cubic diamond (C), B substitutional complexed with a H interstitial defect, net spin 1 μB at charge -1 and 0 μB at charge -2; r2SCAN meta-GGA (remark: the pair isn't bound at some charges; one charge would lose its carrier to a band; such values missed their lab check); E(q = -1, Req of q = -2) − E(q = -1, Req of q = -1): 0.13 eV; dimensionless Huang–Rhys coupling constant S for the defect relaxing in charge state -1 from its charge -2 geometry: 1.1; effective phonon energy at charge -1, -1/-2 configuration coordinate: 118 meV; E(q = -2, Req of q = -1) − E(q = -2, Req of q = -2): 0.14 eV; dimensionless Huang–Rhys coupling constant S for the defect relaxing in charge state -2 from its charge -1 geometry: 1.2; effective phonon energy at charge -2, -1/-2 configuration coordinate: 114 meV